DFT results

HSE06 with spin–orbit coupling run on Sr3WO6 (space group P2_1/c), free holes (remark: The holes are so heavy that they may hop rather than move in bands, which the calculation assumes) finished: maximum power factor per unit relaxation time (PF/τ) at 300 K = 16 ×10¹⁰ W/(m K² s), maximum power factor per unit relaxation time (PF/τ) at 600 K = 17 ×10¹⁰ W/(m K² s), maximum power factor per unit relaxation time (PF/τ) at 900 K = 17 ×10¹⁰ W/(m K² s)
r2SCAN with spin–orbit coupling run on Ca2ZnP2 (space group Cmc2_1), free holes finished: maximum power factor per unit relaxation time (PF/τ) at 300 K = 7.2 ×10¹⁰ W/(m K² s), maximum power factor per unit relaxation time (PF/τ) at 600 K = 23 ×10¹⁰ W/(m K² s), maximum power factor per unit relaxation time (PF/τ) at 900 K = 40 ×10¹⁰ W/(m K² s)